## SiO2 in C2, neutral vacant Si site (Va_Si) (site 1 of 2), 36-atom cell
rev-vdW-DF2 results
total spin magnetic moment of the cell: 1.999 Bohr magnetons
largest atomic spin magnetic moment: 0.549 Bohr magnetons

## zinc-blende ZnS in F-43m, (110) slab, 7.7 Å film
PBEsol+D3 results
calculated minimum direct energy gap: 2.808 eV
experiment: bulk ZnS (sphalerite, F-43m): band gap = 3.6 eV